DFT results

compound  space group  theory  result
Y<sub>6</sub>P<sub>3</sub>Se<sub>2</sub>S  C2/m, monoclinic  DFT (r2SCAN)  ε<sub>2</sub>^inter(3 eV) 5.0; ε<sub>2</sub>^inter(5 eV) 7.6
CaMg4Si3  P4/mmm  DFT (r2SCAN)  ε<sub>2</sub>^inter(0.5 eV) 1.1; ε<sub>2</sub>^inter(0.75 eV) 0.99; ε<sub>2</sub>^inter(1 eV) 1.7; ε<sub>2</sub>^inter(1.25 eV) 3.9; ε<sub>2</sub>^inter(1.5 eV) 8.1; ε<sub>2</sub>^inter(2 eV) 14
BiCa<sub>2</sub>O<sub>4</sub>  Pbam, orthorhombic  DFT (r2SCAN)  ε<sub>2</sub>^inter(3 eV) 3.3; ε<sub>2</sub>^inter(5 eV) 3.0
In<sub>2</sub>Sr<sub>6</sub>O  Fm-3m, cubic  DFT (r2SCAN)  ε<sub>2</sub>^inter(3 eV) 4.0; ε<sub>2</sub>^inter(5 eV) 4.3
NiSc<sub>2</sub>P<sub>2</sub>  P6<sub>3</sub>/mmc, hexagonal  DFT (r2SCAN)  ε<sub>2</sub>^inter(0.5 eV) 3.8; ε<sub>2</sub>^inter(0.75 eV) 17; ε<sub>2</sub>^inter(1 eV) 25; ε<sub>2</sub>^inter(1.25 eV) 25; ε<sub>2</sub>^inter(1.5 eV) 15; ε<sub>2</sub>^inter(2 eV) 9.5
Mg4Rh2Bi5  P2/m  DFT (r2SCAN)  ε<sub>2</sub>^inter(3 eV) 11; ε<sub>2</sub>^inter(5 eV) 6.4
In<sub>5</sub>Pd<sub>3</sub>Ca  Cmcm, orthorhombic  DFT (r2SCAN)  ε<sub>2</sub>^inter(0.5 eV) 82; ε<sub>2</sub>^inter(0.75 eV) 71; ε<sub>2</sub>^inter(1 eV) 60; ε<sub>2</sub>^inter(1.25 eV) 33; ε<sub>2</sub>^inter(1.5 eV) 19; ε<sub>2</sub>^inter(2 eV) 14
SnNi<sub>9</sub>Hf<sub>2</sub>  P4/mmm, tetragonal  DFT (r2SCAN)  ε<sub>2</sub>^inter(3 eV) 17; ε<sub>2</sub>^inter(5 eV) 8.5
Sc<sub>6</sub>SeS<sub>5</sub>  C2/m, monoclinic  DFT (r2SCAN)  ε<sub>2</sub>^inter(3 eV) 0.88; ε<sub>2</sub>^inter(5 eV) 5.6
GaMoZr<sub>2</sub>  P4/mmm, tetragonal  DFT (r2SCAN)  ε<sub>2</sub>^inter(3 eV) 24; ε<sub>2</sub>^inter(5 eV) 10
Rh<sub>4</sub>NiW<sub>3</sub>  I4/mmm, tetragonal  DFT (r2SCAN)  ε<sub>2</sub>^inter(3 eV) 30; ε<sub>2</sub>^inter(5 eV) 11
CuPt<sub>2</sub>Pd<sub>2</sub>  R-3m, rhombohedral  DFT (r2SCAN)  ε<sub>2</sub>^inter(3 eV) 10; ε<sub>2</sub>^inter(5 eV) 4.5
TaRhIr  P63/mmc  DFT (r2SCAN)  ε<sub>2</sub>^inter(3 eV) 25; ε<sub>2</sub>^inter(5 eV) 17
Ru<sub>5</sub>NbSc<sub>4</sub>  P4/mmm, tetragonal  DFT (r2SCAN)  ε<sub>2</sub>^inter(0.5 eV) 38; ε<sub>2</sub>^inter(0.75 eV) 18; ε<sub>2</sub>^inter(1 eV) 11; ε<sub>2</sub>^inter(1.25 eV) 13; ε<sub>2</sub>^inter(1.5 eV) 19; ε<sub>2</sub>^inter(2 eV) 16
Ag2Zn3Ga3  C2/m  DFT (r2SCAN)  ε<sub>2</sub>^inter(3 eV) 12; ε<sub>2</sub>^inter(5 eV) 2.5
Zr2AsP  P63/mmc  DFT (r2SCAN)  ε<sub>2</sub>^inter(3 eV) 11; ε<sub>2</sub>^inter(5 eV) 9.2
RuMnNb<sub>2</sub>  P4/mmm, tetragonal  DFT (r2SCAN)  ε<sub>2</sub>^inter(0.5 eV) 78; ε<sub>2</sub>^inter(0.75 eV) 61; ε<sub>2</sub>^inter(1 eV) 31; ε<sub>2</sub>^inter(1.25 eV) 25; ε<sub>2</sub>^inter(1.5 eV) 26; ε<sub>2</sub>^inter(2 eV) 32
DyP  Fm-3m  DFT (r2SCAN)  ε<sub>2</sub>^inter(3 eV) 8.7; ε<sub>2</sub>^inter(5 eV) 8.7
AlIn<sub>5</sub>La  P4/mmm, tetragonal  DFT (r2SCAN)  ε<sub>2</sub>^inter(3 eV) 13; ε<sub>2</sub>^inter(5 eV) 4.8
PtB  I4/mmm, tetragonal  DFT (r2SCAN)  ε<sub>2</sub>^inter(3 eV) 17; ε<sub>2</sub>^inter(5 eV) 9.8
RuTb2Ge2  C2/m  DFT (r2SCAN)  ε<sub>2</sub>^inter(0.5 eV) 30; ε<sub>2</sub>^inter(0.75 eV) 33; ε<sub>2</sub>^inter(1 eV) 26; ε<sub>2</sub>^inter(1.25 eV) 22; ε<sub>2</sub>^inter(1.5 eV) 20; ε<sub>2</sub>^inter(2 eV) 16
Pt<sub>2</sub>LuSi  Pnma, orthorhombic  DFT (r2SCAN)  ε<sub>2</sub>^inter(0.5 eV) 26; ε<sub>2</sub>^inter(0.75 eV) 26; ε<sub>2</sub>^inter(1 eV) 19; ε<sub>2</sub>^inter(1.25 eV) 22; ε<sub>2</sub>^inter(1.5 eV) 20; ε<sub>2</sub>^inter(2 eV) 20
Sr2Ag4GeSb3  P-4m2  r²SCAN+rVV10  ε<sub>2</sub>^inter(0.5 eV) 87; ε<sub>2</sub>^inter(0.75 eV) 32; ε<sub>2</sub>^inter(1 eV) 22; ε<sub>2</sub>^inter(1.25 eV) 13; ε<sub>2</sub>^inter(1.5 eV) 9.3; ε<sub>2</sub>^inter(2 eV) 11
Pt<sub>2</sub>LaP<sub>2</sub>  P4/nmm, tetragonal  DFT (r2SCAN)  ε<sub>2</sub>^inter(0.5 eV) 36; ε<sub>2</sub>^inter(0.75 eV) 32; ε<sub>2</sub>^inter(1 eV) 28; ε<sub>2</sub>^inter(1.25 eV) 20; ε<sub>2</sub>^inter(1.5 eV) 15; ε<sub>2</sub>^inter(2 eV) 15
ordered LaSb<sub>0.25</sub>P<sub>0.75</sub>  Pmmm, orthorhombic  r²SCAN+rVV10  ε<sub>2</sub>^inter(3 eV) 9.0; ε<sub>2</sub>^inter(5 eV) 7.3
NbCo  Pnma  DFT (r2SCAN)  ε<sub>2</sub>^inter(0.5 eV) 76; ε<sub>2</sub>^inter(0.75 eV) 55; ε<sub>2</sub>^inter(1 eV) 47; ε<sub>2</sub>^inter(1.25 eV) 42; ε<sub>2</sub>^inter(1.5 eV) 40; ε<sub>2</sub>^inter(2 eV) 36
Sn<sub>2</sub>Pd<sub>4</sub>Ba<sub>3</sub>  C2/m, monoclinic  DFT (r2SCAN)  ε<sub>2</sub>^inter(0.5 eV) 46; ε<sub>2</sub>^inter(0.75 eV) 27; ε<sub>2</sub>^inter(1 eV) 20; ε<sub>2</sub>^inter(1.25 eV) 17; ε<sub>2</sub>^inter(1.5 eV) 13; ε<sub>2</sub>^inter(2 eV) 12
InZn<sub>3</sub>Pt<sub>4</sub>La<sub>2</sub>  P-4m2, tetragonal  DFT (r2SCAN)  ε<sub>2</sub>^inter(3 eV) 12; ε<sub>2</sub>^inter(5 eV) 6.6
LaNb4O6  P4/mmm  DFT (r2SCAN)  ε<sub>2</sub>^inter(0.5 eV) 9.2; ε<sub>2</sub>^inter(0.75 eV) 24; ε<sub>2</sub>^inter(1 eV) 21; ε<sub>2</sub>^inter(1.25 eV) 17; ε<sub>2</sub>^inter(1.5 eV) 12; ε<sub>2</sub>^inter(2 eV) 16
GaPd<sub>8</sub>As<sub>2</sub>  Immm, orthorhombic  DFT (r2SCAN)  ε<sub>2</sub>^inter(3 eV) 12; ε<sub>2</sub>^inter(5 eV) 6.6
ZrNi9Sn2  P4/mmm  DFT (r2SCAN)  ε<sub>2</sub>^inter(3 eV) 14; ε<sub>2</sub>^inter(5 eV) 7.5
GaRhCa<sub>2</sub>  P2<sub>1</sub>/m, monoclinic  DFT (r2SCAN)  ε<sub>2</sub>^inter(0.5 eV) 45; ε<sub>2</sub>^inter(0.75 eV) 33; ε<sub>2</sub>^inter(1 eV) 30; ε<sub>2</sub>^inter(1.25 eV) 24; ε<sub>2</sub>^inter(1.5 eV) 15; ε<sub>2</sub>^inter(2 eV) 12